r²SCAN+rVV10 predicts that SrSiF6 (space group R-3m) has a calculated energy band gap of 8.7 eV.